* Cu₃PdSbSe₅ in No. 2: r2SCAN+rVV10 volume 20.9 Å³/atom
* cubic CsGeI₃ in No. 221, (211) surface: r²SCAN surface energy 0.09 J/m2
* Co₄Fe₃Sb in No. 123: r²SCAN formation energy -0.08 eV/atom
* MgO₄S in No. 63, (011) surface: r2SCAN+rVV10 surface energy 0.77 J/m2